Simulation summary

Within RPBE//rev-vdW-DF2, scission of surface-bound CCCCC into surface-bound CCC and C2 on Rh(211) is found to have a reaction barrier measured from the adsorbed reactant of 0.78 eV. Within r²SCAN+rVV10//rev-vdW-DF2, the dissociation of adsorbed CH<sub>3</sub>N into adsorbed CH<sub>2</sub>N and H on Ni(111) (remark: the same calculation in rev-vdW-DF2 missed its lab check) is found to have a reaction barrier measured from the adsorbed reactant of 0.75 eV. the reaction Ru(Cp)* → Ru(cyclo[CCHCHCHCH])* + H* on Ru(10-15) was studied in rev-vdW-DF2 (remark: this method missed its lab check; the barrier may be far too high, as the path may not begin at the reactant's lowest pose), where its reaction barrier measured from the adsorbed reactant equals 1.00 eV. Within RPBE//rev-vdW-DF2, the formation of 2 N* from surface-bound N<sub>2</sub> on the (110) facet of Mo with NH already adsorbed at an areal density of 7.1 nm⁻² (periodic surface cell of 1.12 square nanometres) (remark: the layer has a lower arrangement that the search missed; the layer rearranges into a higher form than its reference, and a lower one may exist; the search may have missed a lower arrangement of the layer) is found to have a reaction barrier measured from the adsorbed reactant of 0.71 eV, a reverse barrier referenced to the products adsorbed separately of 2.64 eV and a transition-state energy relative to that on the clean surface, both referenced to the gas phase of 0.72 eV. the formation of Mo(NH<sub>2</sub>)F<sub>2</sub>* and H* from Mo(NH<sub>3</sub>)F<sub>2</sub>* on the Mo/N-terminated β-Mo<sub>2</sub>N(001) slab was studied in r²SCAN+rVV10//rev-vdW-DF2 (remark: the same calculation in rev-vdW-DF2 missed its lab check; may include the slab's own magnetism), where its reaction barrier measured from the adsorbed reactant equals 0.85 eV. the surface reaction CH<sub>2</sub>C(C)CH_ads → CH<sub>2</sub>CC_ads + CH_ads on tetragonal MoSi<sub>2</sub>(112), Si termination was studied in RPBE//rev-vdW-DF2 (remark: the surface itself rearranges), where its reaction barrier measured from the adsorbed reactant equals 2.04 eV. SiH<sub>2</sub>I* → SiHI* + H* on Co/Si-terminated CoSi(100) was studied in r²SCAN+rVV10//rev-vdW-DF2 (remark: the same calculation in rev-vdW-DF2 missed its lab check; the slab's lower magnetic state isn't used; the top lies below the separated reactants or products), where its reaction barrier measured from the adsorbed reactant equals 0.28 eV. Within r²SCAN+rVV10//rev-vdW-DF2, the reaction [CH3][N]1[Si]2[N]([CH3])[C]12[CH3]* → cyclo[C(CH3)(NCH3)N(CH3)Si]* on Ir(111) (remark: the same calculation in rev-vdW-DF2 missed its lab check; only an estimate, as no saddle converged; further bonds break past the saddle) is found to have a reaction barrier measured from the adsorbed reactant of 1.16 eV. Within optB88-vdW//rev-vdW-DF2, the reaction SiBr3* → SiBr2* + Br* on Si-terminated C54-TiSi2(111) (remark: the same calculation in rev-vdW-DF2 missed its lab check) is found to have a reaction barrier measured from the adsorbed reactant of 0.13 eV. the CHNH<sub>2</sub>* → CNH<sub>2</sub>* + H* step on the Si-terminated IrSi(011) slab (axes b < a < c) was studied in r²SCAN+rVV10//rev-vdW-DF2 (remark: the same calculation in rev-vdW-DF2 missed its lab check), where its reaction barrier measured from the adsorbed reactant equals 1.39 eV. Within optB88-vdW//rev-vdW-DF2, the CHC_ad → CH_ad + C<sub>ad</sub> step on the Ru/Si-terminated RuSi(110) slab (CsCl-type lattice) (remark: the same calculation in rev-vdW-DF2 missed its lab check; a much lower path may exist) is found to have a reaction barrier measured from the adsorbed reactant of 1.51 eV. the rearrangement of Hf(NH)Br<sub>2</sub>* into Hf(HBr)NBr* on the Hf/N termination of HfN(100) was studied in rev-vdW-DF2 (remark: this method missed its lab check; the program warned about an electronic state; probably too high; only an estimate, as no saddle converged), where its reaction barrier measured from the adsorbed reactant equals 3.22 eV. Within rev-vdW-DF2, CH<sub>3</sub>NH<sub>2</sub>* → CH<sub>2</sub>NH<sub>2</sub>* + H* on Al/Co-terminated CoAl(110) (remark: this method missed its lab check) is found to have a reaction barrier measured from the adsorbed reactant of 0.78 eV and an apparent activation barrier, referenced to the gas-phase reactant of -0.33 eV. Within r²SCAN+rVV10//rev-vdW-DF2, the Ni(NO)* → Ni* + NO* step on aluminum/nickel-terminated NiAl(110) (remark: the same calculation in rev-vdW-DF2 missed its lab check; an earlier saddle may be higher) is found to have a reaction barrier measured from the adsorbed reactant of 0.73 eV. the reaction Al(N(CH3)2)(Cp)* → Al(Cp)* + N(CH3)2* on Al-terminated Al3Ti(110) was studied in RPBE//rev-vdW-DF2, where its reaction barrier measured from the adsorbed reactant equals 0.80 eV. the reaction SiClOC(CH3)(CHC(CH3)(O))* → SiOC(CH3)(CHC(CH3)(O))* + Cl* on Ni/Si-terminated NiSi(010) (axes b < a < c) was studied in r²SCAN+rVV10//rev-vdW-DF2 (remark: the same calculation in rev-vdW-DF2 missed its lab check), where its reaction barrier measured from the adsorbed reactant equals 0.75 eV.